Computed values

When the product complex of the gas-phase ligand exchange Co(acac)2 + Si2H6 → CoH(acac) + CH3C(O)CHC(CH3)OSiH2SiH3 (quartet; acac: acetylacetonate) is calculated with ωB97X-D3(BJ), the Co–O distance (bond broken in the reaction) is 2.09 angstrom, the MBO(Co–O) for the bond broken during the reaction is 0.23, the Si–H distance (bond broken in the reaction) is 5.05 angstrom, the MBO(Si–H) for the bond broken during the reaction is 0.00, the Co–H distance (bond formed in the reaction) is 1.60 angstrom and the cobalt-hydrogen bond order from Mayer analysis for the bond that the reaction forms is 0.97. When the product complex of the gas-phase protolysis Co(acac)2 + HI → Co(acac)I + Hacac (quartet; Hacac: acetylacetone (enol), acac: acetylacetonate) is calculated with ωB97X-D3(BJ), the Co–O distance (bond broken in the reaction) is 2.05 angstrom, the MBO(Co–O) for the bond broken during the reaction is 0.29, the H–I distance (bond broken in the reaction) is 4.89 angstrom, the MBO(H–I) for the bond broken during the reaction is 0.00, the Co–I distance (bond formed in the reaction) is 2.53 angstrom and the cobalt-iodine bond order from Mayer analysis for the bond that the reaction forms is 0.88. We ran ωB97X-D3(BJ) on the gas-phase ligand exchange Co(acac)2 + AlH(CH3)2 → CoH(acac) + Al(acac)(CH3)2 (acac: acetylacetonate) and found that its length of the first reactant's cobalt–oxygen bond undergoing reaction is 1.95 angstrom, its Co–O Mayer bond order in the first reactant (reacting bond) is 0.97, its Hirshfeld charge q_Co in reactant 1 is 0.43 e, its d(Al–H) of the reacting bond in the second reactant is 1.59 angstrom, its Mayer bond order of the reacting Al-H bond in the second reactant is 0.94 and its q(Al) (Hirshfeld, second reactant) is 0.55 e.